First-principles data

Formula & Space group & System & Method & Theoretical lowest direct bandgap [eV] \\
\hline
tetragonal Ga$_{2}$AlAs$_{3}$ & I$\bar{4}$m2, tetragonal & in the unit cell of Ga$_{2}$AlP$_{3}$ & GW (G0W0@r2SCAN) & 2.138 \\